CoLuC2 in Amm2
functional: r2SCAN meta-GGA
wavelength of the reflectance dip: 500 nm
reflectance at the dip: 34 %

ZnRuNiNb in I-4m2
functional: r2SCAN meta-GGA
wavelength of the reflectance dip: 400 nm
reflectance at the dip: 53 %